{"formula": "cubic ScRu3B", "sg": "Pm-3m", "xc": "DFT (r2SCAN)", "ρ [g/cm^3]": 8.66, "energy above the convex hull of competing phases [meV atom⁻¹]": 166, "cohesive energy of the solid [eV atom⁻¹]": 6.15, "density of states at the Fermi level [per eV per atom]": 1.36}
{"formula": "trigonal lead carbonate", "sg": "P3221", "xc": "rev-vdW-DF2", "ρ [g/cm^3]": 6.21, "energy above the convex hull of competing phases [meV atom⁻¹]": 33, "measured": "PbCO3 (cerussite, Pnma): density 6.51 g/cm³"}